Simulation summary

We ran LAK on r2SCAN geometries on an O atom (bonded to 2 In and 1 Ga; 3.09 Å from the defect) at an O vacancy holding one H (charge +1; as H on metal; the missing O was bonded to 3 In and 1 Zn; nearest metals Zn at 1.8 Å, In at 2.2 Å, In at 2.3 Å, In at 2.5 Å and Zn at 3.0 Å) in InGaZnO$_{4}$ with an amorphous structure (remark: such values missed their lab check; a learned potential made the glass) and found that its NQCC C_Q for ¹⁷O is 4.20 MHz.